Computed values

- cubic MgMo (Pm-3m, #221), with the lattice vectors of TiMg: PBEsol density of states N(E) averaged over approximately E_F ± 0.2 eV 1.642 states/eV per atom, ⟨v_F⟩ 3.582 10⁵ m/s, spin polarization ratio near the Fermi energy 24.59 %, single-crystal elastic constant C11 -31.20 GPa, single-crystal elastic constant C12 119.2 GPa, single-crystal elastic constant C44 67.96 GPa
- trigonal RuTaN2 (P3m1, #156), pressurized to 10 GPa: r2SCAN volume 10.3 A^3/atom